Simulation summary

formula & space group & method & result \\
\hline
Cs$_{2}$ReClF$_{5}$ & #107 & DFT (r2SCAN) & m$_{e}$* (DOS) 31 m0; effective density of states at the conduction band edge at 300 K 4.4e+21 per cm³; energy distance to the next-lowest conduction band with the same spin orientation 0.00 eV; m*$_{DOS}$,h 22 m0; valence band effective density of states N$_{v}$ at 300 K 2.6e+21 per cm³; separation of the two highest valence bands in the VBM spin channel 0.09 eV \\
LiGaHfBr$_{6}$ & #163 & r2SCAN+rVV10 & shortest Hf–Br bond length 2.61 Å; shortest Li–Br bond length 2.70 Å; shortest Ga–Br bond length 3.05 Å \\